tetragonal (P42/nmc) HfO2 doped with 9.38 at.% Ce (cation basis) (0 GPa, Hf29Ce3O64 quasirandom supercell, single configuration) was studied in DFT-r2SCAN, where its shortest edge of the pseudocubic cell equals 5.095 Å, its middle edge of the pseudocubic cell equals 5.099 Å and its longest edge of the pseudocubic cell equals 5.225 Å.

CH3C(CH)OH adsorbed on Si-terminated NiSi2(111) was studied in r2SCAN+rVV10//rev-vdW-DF2 (remark: the same calculation in rev-vdW-DF2 missed its lab check), where its formation energy (against CH4(g), H2O(g) and H2(g)) equals 2.96 eV.

Within HSE06 on r2SCAN geometries, an O atom (neighbours Ga at 1.82 Å (which has 4 O), Zn at 2.05 Å (4 O), Zn at 2.12 Å (5 O), In at 2.18 Å (5 O); 2.57 Å from the defect) at an O vacancy (charge 0; the missing O was bonded to 2 In and 1 Ga; nearest metals In at 1.7 Å, In at 1.8 Å, Ga at 2.4 Å, In at 3.0 Å and Ga at 3.4 Å) in a-In–Ga–Zn–O with cation ratio In:Ga:Zn = 3:2:1 (remark: such values missed their lab check; a learned potential made the glass; the sign means little, as η is near 1) is found to have a quadrupole coupling C_Q of ¹⁷O of 2.51 MHz and a field-gradient asymmetry η of 0.95.

a shorted capacitor of wurtzite Al0.67Sc0.33N (0001) between Al(111) electrodes (8 cation planes thick, ordered alloy with zigzag chains of the rarer cation, fcc Al strained to fit the film, abrupt single-domain model, with 1/3 F added for each outermost cation at its top interface, polarized toward the top interface) was studied in PBEsol on r2SCAN+rVV10 geometries (remark: the same calculation in HSE06 missed its lab check; an electrode reconstructed), where its electron barrier (interface that the polarization points away from) equals 0.55 eV, its electron barrier (interface that the polarization points toward) equals 0.46 eV, its hole barrier (interface that the polarization points away from) equals 2.17 eV and its hole barrier (interface that the polarization points toward) equals 2.25 eV.